| Crystal | Symmetry | System | Method | Remark | Result |
|---|---|---|---|---|---|
| HfSiO₄ with an amorphous structure | - | reaction Si-O + H2O → Si-OH + H-O of one molecule with one Si-O bond, attack on Si bonded to 4 O, cleaving one typical 1.62 Å bond to O that bridges 2 Si at 140° | r2SCAN+rVV10 | this method missed its lab check on reaction energies; a learned potential made the glass; other bonds change too; the search is unsure in glasses with a metal | energy of the product minus that of the free molecule plus the empty glass 0.12 eV |
| CO on clean C54-TiSi₂(001) | - | associative (non-dissociative) adsorption at 0.64 nm⁻² | r2SCAN+rVV10 | not checked against measurements; the thin slab distorts; the surface is metastable, as it has a lower form | adsorption energy, defined as E(adsorbate/surface) − E(surface) − E(free adsorbate) -2.01 eV |
| monoclinic Ga₂O₃ | - | Sr_Ga defect, ground-state configuration in each charge state | HSE06 | not checked against measurements | relaxation volume at charge -1, Fermi level at the top of the valence band 18.1 Å^3; relaxation volume for q = -1, E_F at the CBM 10.7 Å^3; gradient of formation energy against tensile biaxial strain, (001) plane, charge -1, p-type limit (E_F at VBM) -330 meV/%; slope of defect formation energy vs. tensile strain, uniaxial stress along [100], charge -1, Fermi level at the valence band edge -68 meV/% |
| gas-phase reaction Mo(MeCp)(CO)2(NO) + Si(NH2)4 → Mo(NH2)(CO)2(NO) + Si(NH2)3(cyclo[C(CH3)CHCHCHCH]) | - | second reactant: a molecular model of an amino group; surface modeled: silicon nitride | PW6B95-D3(BJ)//ωB97X-D3(BJ) | not checked against measurements | molar reaction enthalpy Δ_rH at T = 298 K 274.6 kJ mol⁻¹ |
| Σ85 (11 7 0)[001] symmetric tilt grain boundary in bcc W | - | - | PBEsol | the same calculation in r2SCAN missed its lab check | grain boundary energy 2.588 J/m2 |
| pristine monoclinic HfO₂(1̄11) | - | surface O atom (bonded to 2 Hf, and to Si of the adsorbate; 0.1 Å above the adsorbate-free surface's top heavy atom) beside reacted SiMe2(NMe2)2 (split into C4H12NSi (on Hf and O) and C2H6N (on Hf)), adsorbed at an areal density of 0.76/nm² | r2SCAN ΔSCF on r2SCAN+rVV10 geometries | its lab check passed, but had no case like this; other products may be lower | binding energy E_b of the oxygen 1s level with respect to the vacuum level of the surface without adsorbates (calibrated to one measured line) 536.40 eV; O 1s BE shift from the substrate signal 0.91 eV; initial-state O 1s chemical shift referenced to the substrate signal 0.22 eV; O 1s XPS shift due to final-state effects, measured from the substrate's own peak 0.69 eV |
| (100) crystal plane of beta-phase ZrF₄, as a surface | - | reaction Zr(Me2amd)2* + 2 F* → Zr vacancy + ZrF2(Me2amd)2(g) (Me2amd = N,N'-dimethylacetamidinate) at a top Zr atom (originally bonded to 6 F), 1.54 nm² slab cell | RPBE//r2SCAN+rVV10 | not checked against measurements; a state may be metastable | energy required for desorption of the etch product -0.83 eV |
| S substituting for Si at the metastable form of the coincidence interface of Si-terminated NiSi2(111) with N-terminated TiN(111) | - | Si-site substitutional solute 1.9 Å off the interface plane, 1 solute per 0.88 nm², 7:12 surface-cell ratio, 10.9° in-plane rotation, TiN under -2.8% and -2.8% strain | r2SCAN | not checked against measurements; an idealized interface, with no sites tried inside the TiN; the clean interface may be only metastable | E_seg relative to a substitutional site in bulk NiSi₂ (negative if bound) -1.27 eV |
| cubic Al₃Sc | Pm3̄m, cubic | mode I cleavage on (111), L12 structure, cut between atomic planes 2.36 Å apart, with Al and Sc outermost on both sides | PBEsol on rescaled r2SCAN geometries | not checked against measurements | Griffith work of fracture after relaxation in a 1×1 in-plane cell (both fracture surfaces together) 2.80 J/m2; rigid W_sep (both faces together, unrelaxed) 2.93 J/m2; rigid-block cohesive strength estimated at the separation of maximum traction in r2SCAN 18.8 GPa |
| cubic Mo₃Al | Pm3̄n, cubic | V_Al defect | RPBE + dilute-defect thermodynamics with r2SCAN vibrations | the same calculation in r2SCAN missed its lab check on diffusion in compounds | log10 of the equilibrium defect concentration per lattice site at 400 °C in the stoichiometric crystal -21.5; base-10 logarithm of the equilibrium number of defects per lattice site at 400 °C in off-stoichiometric material with 0.2 at.% excess aluminum -25.8; base-10 logarithm of the equilibrium number of defects per lattice site at 400 °C in off-stoichiometric material with 0.2 at.% excess molybdenum -17.2 |
| amorphous Ga-Zn oxide (Ga:Zn = 5:1) | - | Ga atom (neighbours O at 1.86, 1.92, 1.92 and 1.94 Å; nearest metal Ga at 2.83 Å; 2.12 Å from the defect) at an O vacancy (charge +1; the missing O was bonded to 3 Ga and 1 Zn; nearest metals Ga at 1.7 Å, Ga at 2.1 Å, Ga at 2.1 Å, Zn at 2.7 Å and Ga at 3.5 Å) | HSE06 on r2SCAN geometries | a learned potential made the glass; this form is never the stable one in HSE06 | l = 0 component of the spin population in the atom's PAW augmentation sphere 0.012 electrons; l = 1 projected spin population in the atom's PAW augmentation sphere 0.037 electrons; d-orbital spin population in the atom's PAW sphere 0.016 electrons |
| zinc-blende Si₀.₅Ge₀.₅ | - | Cᵢ defect, an ordered alloy, charge -1, spin 1/2, about Cs symmetry, nucleus: C with 2 Si at 1.78 Å and 1 Ge at 1.88 Å, part of the defect, 1.88 Å from the atom with the most spin | PBEsol on HSE06 geometries | rough, as it's sensitive to the k-mesh | isotropic ¹³C hyperfine coupling constant 1.66 MHz; anisotropic ¹³C HFC A_aniso (A∥ = A_iso + 2A_aniso) 1.50 MHz |